compound; system; method; remark; Zn 2p3/2 core-level binding energy (CLBE, from the surface's pre-adsorption vacuum level, aligned to one measured peak) [eV]
hydroxylated (0001) surface of wurtzite ZnO with 5.6 bridging OH groups per nm²; "surface Zn atom (bonded to 3 O, and to C of the adsorbate; 1.1 Å below the adsorbate-free surface's top heavy atom) beside intact adsorbed CO, coverage 0.92 × 10¹⁴ cm⁻²"; r²SCAN ΔSCF on r²SCAN+rVV10 geometries; "the slab has an unscreened polarization field; the slab's own field lowers the top's lines by roughly 0.2 eV against the substrate's; its calibration, in a metal, may not carry over; a bond of the surface opens"; 1024.18